Y3Ta3NiOsIr4Sb6 (Pmm2)
functional: Meep, on r2SCAN with the gap of HSE06
WGP ER (λ = 365 nm): 54.4 dB
WGP transmittance at 365 nm: 59 %

CdIn (I4_1/a), (301)-oriented surface
functional: r²SCAN
work function Φ: 4.0 eV

ErTi2Pt9 (P4/mmm)
functional: r²SCAN
remark: 4f levels left out
computed Eg: 0.0 eV

Zn2SbAs (Pca2_1)
functional: r2SCAN+rVV10
shear modulus: 40 GPa
Young's modulus of elasticity: 99 GPa

thorium dodecaboride (Fm-3m)
functional: r2SCAN, with independent particles
extinction coefficient k of the film at 365 nm: 1.77
film RI at 365 nm: 2.53

YBiO2Se (Cmcm), (110)-oriented surface
functional: r²SCAN
ionization potential: 4.9 eV

Sr2Y3N4 (R-3m), spin-orbit: if heavy
functional: r²SCAN
phonon-limited resistivity at 300 K along the most conductive direction (r2SCAN, with any spin-orbit correction): 4.93 μΩ·cm
ρ_max/ρ_min over directions (r2SCAN, SOC-corrected where applicable): 360.92
r2SCAN Ziman electron-phonon resistivity at 77 K, SOC-corrected where applicable: 0.78 μΩ·cm
(1/ρ)(dρ/dT) of the phonon-limited resistivity at 300 K in r2SCAN with any SOC correction: 0.414 % per K
Drude relaxation time at 300 K (r2SCAN, with any spin-orbit correction): 193.6 fs
plasma frequency ωp (r²SCAN, with any spin-orbit correction): 1.85 eV

Ca3Ge2Cl12 (C2/m), gap: G0W0
functional: the Bethe-Salpeter equation (on r2SCAN's bands)
Bethe-Salpeter binding energy Eb of the first singlet exciton: 1.830 eV
first bright exciton energy above S1: 0.000 meV
offset above S1 of the lowest singlet exciton that is not optically dark: 0.000 meV
first bright exciton's total oscillator strength: 0.78 per nm³
f_osc (first bright exciton, optimal polarization): 2.3 per nm³
exciton singlet–triplet splitting: 816.9 meV

C17H50Br (P1)
functional: r2SCAN, for the best-conducting or the mean polarisation
remark: above a zero of ε1 at 0.69 eV that is too damped to count
energy of the lowest-lying plasmon mode for the most conducting or the mean polarization: 2.39 eV

ScMo2C2H (Immm)
functional: GGA-PBEsol
bulk elastic modulus: 218 GPa

OsAs2P2 (P2_1/c), wavelength: 980, thickness: 1000, diameter: 20, bias: 1, gap: HSE06, bands: hse06
functional: a photodiode's simulation (drift-diffusion, with HSE06's gap and carriers and r2SCAN+rVV10's spectrum)
photodiode cut-off frequency: 13.20 GHz
QE at 980 nm: 46 %
bandwidth-efficiency product: 6.14 GHz
J_sat: 1889.4 A/cm²

Ni2GaAl2 (P3m1)
functional: r²SCAN
mean atomic volume: 13 Å3/atom